Simulation summary

MgLuPd<sub>4</sub>In<sub>2</sub> (R-3m, #166) ([0001] axis strained uniaxially by -0.75%) was studied in r2SCAN meta-GGA, where its near-Fermi-level density of states (DOS, window half-width ≈ 0.2 eV) equals 0.347 states/eV per atom, its strain energy E<sub>s</sub> equals 0.441 meV per atom and its σ (uniaxial, tension positive) equals -1.242 GPa.

TiMoGe<sub>4</sub> (F222, #22) was studied in GGA-PBEsol, where its near-Fermi-level density of states (DOS, window half-width ≈ 0.2 eV) equals 0.522 states/eV per atom.

Within WC, α-Sn (Fd-3m) is found to have a near-Fermi-level density of states (DOS, window half-width ≈ 0.2 eV) of 0.072 states/eV per atom.

Within MS2, TaNbTe (P4mm, #99) is found to have a near-Fermi-level density of states (DOS, window half-width ≈ 0.2 eV) of 0.763 states/eV per atom.

Nb<sub>2</sub>VMo (P4/mmm, #123) was studied in HSE06 hybrid DFT, where its near-Fermi-level density of states (DOS, window half-width ≈ 0.2 eV) equals 0.984 states/eV per atom, its mean Fermi speed equals 5.360 10⁵ m/s, its c<sub>11</sub> equals 320.0 GPa, its c<sub>12</sub> equals 166.4 GPa, its c<sub>13</sub> equals 157.8 GPa and its c<sub>33</sub> equals 300.5 GPa.

luzonite (Cu<sub>3</sub>AsS<sub>4</sub>) (-1.2% (100) biaxial strain) was studied in GGA-PBEsol, where its near-Fermi-level density of states (DOS, window half-width ≈ 0.2 eV) equals 0.157 states/eV per atom, its strain energy E<sub>s</sub> equals 1.619 meV per atom and its mean in-plane stress (negative in compression) equals -1.157 GPa.

Within GGA-PBEsol, ScNi<sub>2</sub>InN (P4/mmm, #123) is found to have a near-Fermi-level density of states (DOS, window half-width ≈ 0.2 eV) of 0.729 states/eV per atom, a VRH shear modulus G of 57.16 GPa, an aggregate Young's modulus Y (VRH) of 152.4 GPa, a c<sub>11</sub> of 210.9 GPa, a c<sub>12</sub> of 139.6 GPa and a c<sub>13</sub> of 80.31 GPa.

Ti<sub>5</sub>Te<sub>4</sub> (I4/m, #87) ([110] axis strained uniaxially by -2%) was studied in GAM (remark: doubtful: the average over energy may be far from the value at the Fermi level itself, and can even change the other way), where its near-Fermi-level density of states (DOS, window half-width ≈ 0.2 eV) equals 0.793 states/eV per atom.

h-ditungsten trinitride ([0001] axis strained by +3.6%, remaining dimensions unchanged) was studied in HISS+SOC, where its near-Fermi-level density of states (DOS, window half-width ≈ 0.2 eV) equals 0.273 states/eV per atom.

Within GGA-PBEsol, W<sub>2</sub>MnPtNi<sub>2</sub> (P4mm, #99) (remark: not the ground state) is found to have a near-Fermi-level density of states (DOS, window half-width ≈ 0.2 eV) of 0.926 states/eV per atom, a near-E<sub>F</sub> spin polarization of 18.60 %, a VRH shear modulus G of 96.09 GPa, an aggregate Young's modulus Y (VRH) of 256.8 GPa, a c<sub>11</sub> of 487.2 GPa and a c<sub>12</sub> of 128.0 GPa.

Pd<sub>5</sub>Ag<sub>2</sub>Se (I4mm, #107) (same cell size and shape as Pd<sub>5</sub>Ag<sub>2</sub>Te) was studied in optB86b-vdW, where its near-Fermi-level density of states (DOS, window half-width ≈ 0.2 eV) equals 0.572 states/eV per atom.

Within GGA-PBEsol, RuIrNi<sub>2</sub>Al<sub>4</sub> (Pmm2, #25) (+1.5% (001) biaxial strain) (remark: doubtful: the k-mesh, or the interpolation on it, may be too coarse) is found to have a near-Fermi-level density of states (DOS, window half-width ≈ 0.2 eV) of 0.437 states/eV per atom.

Hf<sub>6</sub>NiBi<sub>2</sub> (P-62m, #189) was studied in HISS, where its near-Fermi-level density of states (DOS, window half-width ≈ 0.2 eV) equals 0.429 states/eV per atom.

Ti<sub>2</sub>CrN<sub>3</sub> (I4/mmm, #139) (-1.5% (001) biaxial strain) was studied in DFT-LDA, where its near-Fermi-level density of states (DOS, window half-width ≈ 0.2 eV) equals 0.451 states/eV per atom, its near-E<sub>F</sub> spin polarization equals 11.66 %, its largest local spin magnetic moment μ<sub>spin</sub> equals 1.644 Bohr magnetons, its strain energy E<sub>s</sub> equals 10.83 meV per atom and its mean in-plane stress (negative in compression) equals -11.96 GPa.

Within HISS, FePt2Rh (I-4m2) is found to have a near-Fermi-level density of states (DOS, window half-width ≈ 0.2 eV) of 0.334 states/eV per atom, a near-E<sub>F</sub> spin polarization of -29.25 % and a largest local spin magnetic moment μ<sub>spin</sub> of 3.631 Bohr magnetons.

Within DFT-LDA, Hf<sub>2</sub>IrRhCo<sub>2</sub>Ga<sub>2</sub> (P-4m2, #115) is found to have a near-Fermi-level density of states (DOS, window half-width ≈ 0.2 eV) of 0.625 states/eV per atom, a near-E<sub>F</sub> spin polarization of 4.96 % and a largest local spin magnetic moment μ<sub>spin</sub> of 0.687 Bohr magnetons.